First-principles data

rVV10 run on Kr [P6_3/mmc], at 8 GPa finished: enthalpy relative to the fcc structure = -0.17 meV/atom